Calculated properties

r2SCAN meta-GGA run on BaCuScS3(130) slab (space group Cmcm, #63) finished: surface energy = 0.5 J/m²
r2SCAN meta-GGA run on HoRhGe2(001) slab (space group Immm, #71) finished: surface energy = 1.3 J/m²
r2SCAN meta-GGA run on BaLaY3Si3O13 (space group P63), (10-10) surface finished: surface energy = 1.5 J/m²
r2SCAN meta-GGA run on MgNbB4(210) slab (space group Pmma, #51) finished: surface energy = 2.5 J/m²
r2SCAN meta-GGA run on Ir8Pt8BeSi7(110) slab (space group F-43m, #216) finished: surface energy = 2.1 J/m²
r2SCAN meta-GGA run on Ba2Pb (space group P63/mmc), (11-22) surface (remark: perhaps lowered by a distortion) finished: surface energy = 0.5 J/m²
r²SCAN+rVV10 run on TiSnCl6 (space group R3), (10-17) surface finished: surface energy = 0.3 J/m²
r2SCAN meta-GGA run on Y5Ge6(151) slab (space group Cmmm, #65) finished: surface energy = 0.9 J/m²
r2SCAN meta-GGA run on Pd3B2(10-14) slab (space group R-3c, #167) finished: surface energy = 1.5 J/m²
DFT (PBEsol) run on DyNbB4(10-13) slab (space group P6/mmm, #191) finished: surface energy = 2.9 J/m²
DFT (PBEsol) run on ScMgRhSn (space group F-43m), (100) surface (remark: may be polar) finished: surface energy = 1.3 J/m²
r2SCAN meta-GGA run on ZnGa2SiAs4(101) slab (space group I-42m, #121) finished: surface energy = 0.9 J/m²
r2SCAN meta-GGA run on BaSr2Ca2Ge2N6 (space group C2/m), (001) surface finished: surface energy = 1.0 J/m²
r²SCAN+rVV10 run on PSe(302) slab (space group P2_1/c, #14) finished: surface energy = 0.1 J/m²
r2SCAN meta-GGA run on SrNiH3(20-21) slab (space group P6_3/mmc, #194), no spin finished: surface energy = 0.9 J/m²
r²SCAN+rVV10 run on MgSn3Se4S2Cl2(01-14) slab (space group P-3m1, #164) finished: surface energy = 0.4 J/m²
r2SCAN meta-GGA run on La2Si2As2P3H(10-1) slab (space group P2_1, #4) finished: surface energy = 0.7 J/m²
r2SCAN meta-GGA run on ZnSi3P2(100) slab (space group Cmc2_1, #36) finished: surface energy = 0.8 J/m²
r²SCAN+rVV10 run on Sc2MgAl5(112) slab (space group P4/mmm, #123) finished: surface energy = 1.5 J/m²
r²SCAN+rVV10 run on RbIn5Te8(301) slab (space group I-4m2, #119) finished: surface energy = 0.4 J/m²
r2SCAN meta-GGA run on LiPd2Be13B2(11-22) slab (space group P-6m2, #187) finished: surface energy = 1.8 J/m²
r2SCAN meta-GGA run on MgTi(PO4)2(10-1) slab (space group C2/m, #12) finished: surface energy = 0.8 J/m²
r2SCAN meta-GGA run on CoNi8(211) slab (space group I4/mmm, #139) finished: surface energy = 2.5 J/m²
r2SCAN meta-GGA run on Bi2Te3(001) slab (space group Fddd, #70) finished: surface energy = 0.2 J/m²
r2SCAN meta-GGA run on Na3CuSn2Ge2(110) slab (space group Pmmn, #59) finished: surface energy = 0.3 J/m²
r2SCAN meta-GGA run on HfSnO4(100) slab (space group Cmmm, #65) finished: surface energy = 1.4 J/m²
r2SCAN meta-GGA run on Cs2ICl5(011) slab (space group P2_1/m, #11) finished: surface energy = 0.1 J/m²
r²SCAN+rVV10 run on (NO)F·4HF(12-1) slab (space group Cc, #9) finished: surface energy = 0.2 J/m²
r2SCAN meta-GGA run on SrIn2As2 (space group P63/mmc), (10-10) surface finished: surface energy = 0.6 J/m²
r²SCAN+U run on GdNiO2 (space group C2/m), (100) surface finished: surface energy = 0.7 J/m²
r2SCAN meta-GGA run on NaPtRhO4(110) slab (space group Imma, #74) finished: surface energy = 1.3 J/m²
r2SCAN meta-GGA run on GdIn3O6(111) slab (space group Ia-3, #206) finished: surface energy = 0.9 J/m²